[PBEsol with the coupling to phonons] RaAcIrPt (space group P3m1): electronic heat capacity coefficient γ_el = 3.76 mJ/(mol K²)
[PBEsol with the coupling to phonons] ScZrPS (space group P4/mmm): electronic heat capacity coefficient γ_el = 7.39 mJ/(mol K²)
[PBEsol with the coupling to phonons] TiPt8 (space group I4/mmm): electronic heat capacity coefficient γ_el = 27.28 mJ/(mol K²)
[PBEsol with the coupling to phonons] YScCo4Si2B2 (space group P4/mmm): electronic heat capacity coefficient γ_el = 16.89 mJ/(mol K²)
[PBEsol with the coupling to phonons] Zr2TiAlH (space group P4/mmm): electronic heat capacity coefficient γ_el = 15.36 mJ/(mol K²)
[PBEsol with the coupling to phonons] WMoB2 (space group Amm2): electronic heat capacity coefficient γ_el = 6.46 mJ/(mol K²)
[PBEsol with the coupling to phonons] β1-NiZn (space group P4/mmm): electronic heat capacity coefficient γ_el = 1.51 mJ/(mol K²)
[PBEsol with the coupling to phonons] Li2AgPb (space group F-43m): electronic heat capacity coefficient γ_el = 3.62 mJ/(mol K²)
[PBEsol with the coupling to phonons] Nb2CS MAX phase: electronic heat capacity coefficient γ_el = 6.08 mJ/(mol K²)
[PBEsol with the coupling to phonons] ZrGeSb (space group P4/nmm): electronic heat capacity coefficient γ_el = 3.03 mJ/(mol K²)
[PBEsol with the coupling to phonons] BaCuP (space group P6_3/mmc): electronic heat capacity coefficient γ_el = 1.41 mJ/(mol K²)
[PBEsol with the coupling to phonons] Hf2NbIn (space group P4/mmm): electronic heat capacity coefficient γ_el = 13.91 mJ/(mol K²)